r2SCAN+D3(BJ) gives ordered CuAl<sub>0.5</sub>Ga<sub>0.5</sub>S<sub>2</sub> (I-4) (remark: doubtful: it includes the strain energy of another functional's geometry) a formation energy of -0.88 eV/atom.
LDA gives Pd<sub>3</sub>PtSiGe<sub>3</sub> (Imm2) (remark: doubtful: it includes the strain energy of another functional's geometry) a formation energy of -0.47 eV/atom.
PBE gives La<sub>4</sub>Ag<sub>8</sub>MgIn<sub>3</sub> (Pm-3m) a formation energy of -0.35 eV/atom.
MACE-MPA-0 (machine-learned potential) predicts that Sc<sub>2</sub>AlIn<sub>3</sub>N<sub>6</sub> (P1) has a formation energy of -0.76 eV/atom.
LDA gives an atomically thin sheet of 2H-SnS<sub>2</sub> (layer count 1) (remark: doubtful: it includes the strain energy of another functional's geometry) a formation energy of -0.46 eV/atom.
PBE+D3 predicts that zinc blende SnC (F-43m) (remark: doubtful: it includes the strain energy of another functional's geometry) has a formation energy of 0.73 eV/atom.
PBE predicts that TlInBi<sub>2</sub>F<sub>8</sub> (Cm) has a formation energy of -2.19 eV/atom.
rSCAN predicts that TiSiO<sub>4</sub> (P2<sub>1</sub>) (remark: doubtful: it includes the strain energy of another functional's geometry) has a formation energy of -3.12 eV/atom.